CrVO4-type indium vanadate | DD-RSH-CAM with spin-orbit coupling | calculated band gap 6.37 eV
RbCu₂I₃ (space group Cmcm) | the study of doping limits (r²SCAN+rVV10, against HSE06's band edges) | n-type doping limit below the conduction-band bottom 2.46 eV
Sn₂Te₅ (space group C2/m), lithium interstitial | the study of a defect (r²SCAN+rVV10, against HSE06's band edges) | defect's formation energy in mid-gap, under the growth that favours it 0.53 eV | interstitial's formation energy in mid-gap, from its element -1.24 eV
YMnAl (space group Imma) | r2SCAN | largest atomic moment 3.83 μB | magnetisation 0.00 T | size of the spin polarisation at Fermi level 0.00 % | lead of parallel spins over the best other order -59 meV per magnetic atom
Zr₃Te₂ (space group I4/mmm) | r²SCAN+rVV10 | net magnetic moment 0.00 μB/atom
Ag₁₆Al₁₅SbSe₈S₂₄ (space group P1) | r²SCANh | calculated band gap 2.43 eV
BaGaN (space group P4/nmm) | r2SCAN | calculated band gap 0.00 eV
beta-yttrium disilicate, nitrogen interstitial | r²SCAN, against HSE06's band edges | defect's donor level, below the conduction-band bottom 4.32 eV | defect's acceptor level, above the valence-band top 3.13 eV | defect's deepest level, from the nearer band edge 3.13 eV